transition state of the second step of aqueous silicon–nitrogen bond cleavage by H3PO4 in the silicon nitride model compound Si(NH2)2F–N(SiH3)2, 3 further explicit waters, etchant at 1 mol/L, associative path; at this point: 2 H transfers by B3LYP-D4/C-PCM → Si-N bond distance (bond to the leaving group) 1.736 Å, magnitude of the imaginary wavenumber 216 cm⁻¹
short-circuited RuAl/PbTiO3/RuAl (001) heterostructure with Ru-terminated RuAl and with PbTiO3 in the tetragonal P4mm phase, monodomain ferroelectric of 17 cation planes with PbO terminations, CsCl-type RuAl epitaxially strained to it, atomically sharp interfaces by PBEsol on r2SCAN+rVV10 geometries (remark: the same calculation in r2SCAN+rVV10 missed its lab check; the electrode is strained by up to 8.0%; includes any change in the interface's bonding) → ΔΦ_B for electrons (P away from electrode − P toward electrode) -0.13 eV
amorphous MoO3 slab with a surface OH density of 4.1 per nm², modeling the native oxide on molybdenum, reaction O-H* + Ru(dmbd)(CO)3 → O-Ru(CO)3(dmbd·H)* (Ru(dmbd)(CO)3 = tricarbonyl(2,3-dimethylbutadiene)ruthenium), simulation cell cross-section 1.46 nm² by optB88-vdW//r2SCAN+rVV10 (remark: r2SCAN+rVV10 missed its lab check on barriers; a lower path may exist; a structure isn't fully relaxed; an electron probably moves on adsorption; one patch of a glass that a learned potential made; the path was followed in a higher electronic state) → barrier height measured from the adsorbed state 0.85 eV
organosilicate glass (SiCOH) with CH2 as a quarter of its bridges (modelled as Si32C16O48H32), one Ne atom, at one cell's bottleneck, in a ring of 8 Si, 2 C and 6 O atoms, centred 1.51 Å from the nearest atom of the undisturbed glass, closest contact Ne to H 2.34 Å by r2SCAN+rVV10 (remark: not checked against measurements; the glass is a bond-switching model) → permeation barrier (highest point on the lowest-barrier path through the glass, relative to the free gas) 0.17 eV, diffusion energy barrier ΔE_diff (top of the easiest pathway through the glass, with the lowest-energy site as zero) 0.31 eV, ZPVE contribution to the permeation energy barrier 0.02 eV
SiO2 on Si(001) under 1.5% biaxial tension, mean line of the regular Si atoms inside the Si in a stack by PBEsol on HSE06 geometries (remark: one small model of the interface; the frozen core made Si's shifts 12% too large in test molecules) → standard deviation of the initial-state Si 2p core-level shift across atoms 0.08 eV
H_i in a-In-Ga-Zn-O (In:Ga:Zn = 4:1:1), charge: -1, H–In bond: 1.77 Å, H–Zn bond: 1.96 Å, nearest O to H: 2.38 Å by r²SCAN (remark: a learned potential made the glass; this method's wavenumbers just missed their lab check) → ω_max of H (harmonic) 1645 cm⁻¹, H Bader charge -0.40 e
grain-boundary H in fcc Cu, S11 (113)[1-10] symmetric tilt boundary, 0.85 nm² per solute atom by GGA-PBEsol (remark: only its sign in r2SCAN was checked against measurements) → Rice-Wang change in work of separation per solute atom, solute left in its as-cleaved position (negative if embrittling) -0.58 eV
low-density a-InGaZnO4 (ρ = 4.75 g/cm³), O atom (bonded to 1 Ga and 2 Zn at 1.81 to 1.99 Å), undefected host, quenched structure no. 6 by r²SCAN (remark: such values missed their lab check; a learned potential made the glass) → ¹⁷O quadrupole coupling C_Q (eQV_zz/h) 5.40 MHz, electric-field-gradient (EFG) asymmetry η 0.44
H_i in a-In-Ga-Zn-O (In:Ga:Zn = 1:3:6), Fermi level at the conduction band edge, relative to ½H2 by r²SCAN (remark: a learned potential made the glass; not checked against measurements) → SD of E_form over sites (charge state +1) 0.21 eV, formation energy standard deviation across sites (charge -1, -1 state restricted to the hydride) 0.32 eV
elemental silicon (Si) (Fd-3m), arsenic impurity on a silicon site at a pure-edge Lomer dislocation, Burgers vector 1/2⟨110⟩, line along ⟨110⟩, glide plane (001), core structure: 5/7 ring, one defect per 15.4 Å of line by HSE06 on r2SCAN geometries (remark: the same calculation in r2SCAN missed its lab check; the crystal between the cell's cores is strongly sheared) → defect–dislocation interaction energy, attraction counted as positive, Fermi energy 0.23 eV above the valence band edge 0.33 eV, defect–dislocation interaction energy, attraction counted as positive, Fermi energy 0.93 eV above the valence band edge 0.33 eV
gas-phase dissociative ionization e⁻ + SiF(NHMe) → Si(NHMe)⁺ + F + 2 e⁻ by CCSD(T)//ωB97X-D3(BJ) (remark: not checked against measurements) → thermochemical threshold E_th(0 K) 12.94 eV
[FeCl4]²⁻ in aqueous solution, tetrahedral, quintet by B3LYP-D4/C-PCM with no outer waters → highest harmonic vibrational frequency 281 cm⁻¹
amorphous In-Ga-Zn-O (In:Ga:Zn = 2:1:1), O atom (bonded to 3 In; 3.12 Å from the defect) at an O vacancy holding one H (charge +1; as H on metal; the missing O was bonded to 4 In; nearest metals In at 2.0 Å, In at 2.3 Å, In at 2.5 Å, In at 2.7 Å and In at 3.6 Å) by LAK on r2SCAN geometries (remark: such values missed their lab check; a learned potential made the glass) → ¹⁷O quadrupole coupling C_Q (eQV_zz/h) 4.38 MHz
hafnon (hafnium(IV) silicate), Hf vacancy (V(Hf)), charge +1, spin 1/2, about C1 symmetry, nucleus: O with 1 Si at 1.70 Å and 1 Hf at 2.34 Å, with the most spin by PBEsol on HSE06 geometries (remark: the state is in doubt) → isotropic part of the ¹⁷O hyperfine tensor -18.4 MHz, uniaxial hyperfine constant b of the oxygen-17 nucleus (A∥ = a + 2b) -90.2 MHz, ¹⁷O C_Q -8.82 MHz, integrated spin magnetization in the atom's Voronoi volume 0.614 electrons
gas-phase reaction cyclo[CH(CH3)CH2CH2CH2CH2CH2] → cyclo[CH(CH3)CH2CH2CH2CHCH] + H2 by CCSD(T)//PBE0-D3(BJ) (remark: not checked against measurements) → molar reaction enthalpy at 298 K 121.5 kJ/mol
dissociative electron capture by gaseous InF2Br to give InF2 + Br⁻ by r2SCAN-D4//ωB97X-D3(BJ) (remark: not checked against measurements) → thermochemical threshold E_th(0 K) -0.24 eV
hydroxylated rutile SnO2(110), with 4.7 terminal OH and 4.7 bridging OH per nm², after adsorbing 1.6 HF per nm², 1.29 nm^2 surface supercell by r2SCAN+rVV10 (remark: sensitive to the slab's thickness) → broken back-bond count per simulation cell 0.0
NiCl2 surface with (10-14) orientation, reaction Ni* + 2 Cl* + 2 iPrOH(g) → Ni vacancy + Ni(OiPr)2(g) + 2 HCl(g) at a top Ni atom (originally bonded to 5 Cl), 1.44 nm^2 surface supercell by ωB97M-V//r2SCAN+rVV10 (remark: r2SCAN+rVV10 missed its lab check on which materials etch) → overall reaction energy per removed atom 4.98 eV
zinc-blende gallium monoarsenide (F-43m), interstitial W atom (W(i)), neutral defects at 1e20 cm⁻³ by PBEsol (partly with r2SCAN force constants) + T-matrix and Boltzmann transport (remark: the same calculation in r2SCAN missed its lab check; from a small supercell, whose images affect the defect strongly; the force constants are rough) → relative lowering of the 300 K lattice thermal conductivity 58 %, added lattice thermal resistivity Δ(1/κ_L) at 300 K 39 m K/kW
rocksalt Ga0.75Sc0.25N with O on 6.25% of the anion sites and compensating vacancies on 2.08% of the cation sites, fully relaxed, single Ga35Sc12N45O3 SQS by DFT-LDA (remark: not checked against measurements) → a-axis lattice constant 4.253 Å
gas-phase reaction BH2OH → BH2O + H by a collision-limit estimate on CCSD(T)//PBE0-D3(BJ) with Lindemann falloff (remark: not checked against measurements; a large T1 diagnostic) → log10(k_max / s⁻¹) at 300 °C in 100 Pa N2, with k_max an upper bound on the rate constant -24.9
Ga-Zn-O in the amorphous phase (Ga:Zn at. ratio 1:2), O atom (neighbours Ga at 1.82 Å (which has 3 O), Zn at 1.96 Å (5 O), Zn at 2.04 Å (4 O); 3.03 Å from the defect) at an O vacancy (charge +1; the missing O was bonded to 1 Ga and 2 Zn; nearest metals Zn at 1.4 Å, Ga at 1.8 Å, Zn at 3.0 Å, Zn at 3.3 Å and Ga at 3.4 Å) by r²SCAN (remark: not checked against measurements; a learned potential made the glass; this form is never the stable one in HSE06) → oxygen-17 isotropic hyperfine coupling (HFC) -35.5 MHz, ¹⁷O HFC tensor principal value of least magnitude -23.9 MHz, ¹⁷O HFC tensor principal value of intermediate magnitude -24.5 MHz, ¹⁷O hyperfine principal value (largest in magnitude) -58.1 MHz
CF4 on hydroxylated wz-ZnO(10-10) (3.0 terminal OH, 3.0 bridging OH, 3.0 H2O per nm²), 0.75 intact molecules per nm² by RPBE-D3//r2SCAN+rVV10 (remark: not checked against measurements) → adsorption energy, defined as E(adsorbate/surface) − E(surface) − E(free adsorbate) -0.17 eV
zinc blende Ga0.75Sc0.25N with compensating vacancies on 2.08% of the cation sites and compensating vacancies on 2.08% of the N sites, stress-free, one quasi-random Ga35Sc12N47 cell by DFT-LDA → a-axis lattice constant 4.559 Å
AlN(0001), with NH2 on three in four of the top Al atoms and NH3 on the rest, carrying the product of Ru(tmm)(CO)3 → Ru(tmm)(CO)2* + CO, reaction Ru(tmm)(CO)2* + H2 → RuH(CO)2(tmm·H)* (and then RuC6H8O2 leaves to the gas), 1.00 nm² slab cell, gas phase at 10 Pa by transition-state theory on optB88-vdW//r2SCAN+rVV10 (remark: not checked against measurements; an upper limit; the polar slab has an unscreened field; the precursor's own reaction is doubtful; the saddle may be that of another motion) → log10 of the net turnover frequency in s⁻¹ at 150 °C, neglecting competing reactions -5.0, log10 of the net turnover frequency in s⁻¹ at 250 °C, neglecting competing reactions -3.3, log10 of the net turnover frequency in s⁻¹ at 350 °C, neglecting competing reactions -2.1, log10 of the net turnover frequency in s⁻¹ at 450 °C, neglecting competing reactions -1.3
amorphous In-Ga-Zn oxide (In:Ga:Zn = 5:1:3), In atom (bonded to 5 O; to 6 O without the defect; 2.35 Å from the defect) at an O vacancy holding one H (charge +1; as H on metal; the missing O was bonded to 3 In and 1 Ga; nearest metals Ga at 1.8 Å, In at 2.2 Å, In at 2.3 Å, In at 2.3 Å and In at 3.4 Å) by r²SCAN (remark: not checked against measurements; a learned potential made the glass; without the cell's charged background, about 0.2 eV higher per unit of positive charge; with the core hole its sign may differ) → ΔE_B(In 1s, initial state) with respect to the pristine-film In average 0.50 eV, In 1s binding energy shift in the initial-state approximation, relative to the same atom without the defect 0.27 eV
O vacancy near the Al2O3/4H-SiC(0001) interface, 3.4 Å into amorphous Al2O3 from interface 1 (Si face, (0001), of 4H-SiC), site bonded to 3 Al by HISS (remark: one site in one model; shallow levels aren't counted; includes a wider rearrangement of the stack; a lower structure may be missing) → equilibrium charge state for E_F = E_VBM of 4H-SiC 2 e, stable charge q for a Fermi energy at the 4H-SiC conduction-band edge 0.00 e
2L PtSe2 with antiparallel AbC-AcB stacking order, under +4% biaxial strain, stacking listed bottom to top, anions in uppercase by HSE06 on r2SCAN+rVV10 geometries (remark: not checked against measurements) → valence band edge vs. the vacuum level above the top surface (at 0.21 of the way along Γ→K) -5.470 eV, contribution of layer 1 from the bottom to the valence band maximum 52 %, contribution of layer 2 from the bottom to the valence band maximum 48 %, conduction band minimum (CBM) relative to the top-side vacuum level, at 0.50 of the way from Γ to M -4.574 eV, projected weight of the lowest-energy conduction band state on layer 1 from the bottom 46 %, projected weight of the lowest-energy conduction band state on layer 2 from the bottom 54 %
isolated neutral O–Cr atom pair, lowest electronic state found, head-on collision, vs. center-of-mass energy by scalar-relativistic PBE0 (remark: not checked against measurements) → distance of closest approach r_0 at E = 1000 eV 0.3686 Å, distance of closest approach r_0 at E = 3000 eV 0.2284 Å
amorphous In-Ga-Zn-O (In:Ga:Zn = 3:1:2), In atom (bonded to 5 O; 3.95 Å from the defect) at interstitial H (charge -1; as a hydroxyl; nearest metals Ga at 2.5 Å, In at 2.8 Å, Zn at 2.8 Å, Zn at 3.2 Å and Ga at 3.3 Å) by r²SCAN (remark: not checked against measurements; a learned potential made the glass; it may ionize in a larger cell; metals trap two of the electrons, and in HSE06 such forms are almost never as stable as charge +1; without the cell's charged background, about 0.2 eV higher per unit of positive charge; with the core hole its sign may differ) → ΔE_B(In 1s, initial state) with respect to the pristine-film In average 0.39 eV, In 1s binding energy shift in the initial-state approximation, relative to the same atom without the defect 0.19 eV
Mo_S substitution with a neighbouring V_S on the far side of free-standing 1L 2H-MoS2 by HSE → favoured charge state q for E_F in the middle of the gap 0.00 e, largest stable q (signed) 1 e, most negative thermodynamically stable charge -1 e
OH-terminated amorphous Ta2O5 (4.7 OH nm⁻²), reaction Ru(acac)2(CO)2 → Ru(acac)(CO)2* + acac* (Ru(acac)2(CO)2 = bis(acetylacetonato)dicarbonylruthenium), simulation cell cross-section 1.27 nm² by rev-vdW-DF2//r2SCAN+rVV10 (remark: r2SCAN+rVV10 missed its lab check on barriers; from a constrained structure, not a true saddle; one patch of a glass that a learned potential made; the slab has a lower form) → apparent barrier (transition state vs. separated reactants) 0.56 eV